First-principles data

We ran r²SCAN+rVV10 on a free-standing (101) slab of tetragonal (P42/nmc) Hf0.5Zr0.5O2 with 6 cation layers (Miller indices referred to a 3.6 × 3.6 × 5.2 Å cell, alternating Hf and Zr planes, 2 H2O adsorbed per 45 Å² cell on each surface) (remark: not checked against measurements) and found that its tensile (+) or compressive (−) surface stress along the cell's 7.16 Å axis is 1.72 N/m, its surface stress τ transverse to the 7.16 Å unit-cell edge (τ > 0 tensile) is 1.50 N/m and its absolute in-plane shear surface stress parallel to the 7.16 Å cell edge is 0.65 N/m.